Calculated properties

With a mean-field microkinetic model on RPBE//rev-vdW-DF2 (worse than guessing on published processes), we obtain for thermal ALD of molybdenum on Mo(110) with MoOCl₃ as the precursor, followed by HI and then H₂ (doses: 10 Pa for 2 s then 100 Pa for 10 s then 100 Pa for 10 s, with 5 s purges) (remark: this model missed its lab check; saturation is unsure, as dense layers rebuild the surface; self-limited growth) a net growth per cycle (GPC) of Mo at 300 °C of 0.24 atoms/nm².